Simulation summary

When an O–C defect pair (O_i–C_Al) in alpha-Al2O3 (space group R-3c) (q = +2, point group C1) is calculated with RPBE at r2SCAN's lattice, the mean separation of the defect's carbon atom from 3 neighbouring oxygen atoms is 1.393 Å and the length of the defect's O-O bond is 1.427 Å.
We ran r2SCAN on substitutional C on the Si site (C_Si) in low quartz (SiO2) (q = +1, point group C1) and found that its mean separation of the defect's carbon atom from 3 neighbouring oxygen atoms is 1.281 Å and its total spin magnetic moment is 1 μB.